Calculated properties

crystal; space group; method; calculated bandgap [eV]; lab value
As2O3; P-1; LDA; 3.19; As2O3 (phase not stated): band gap 4.0 eV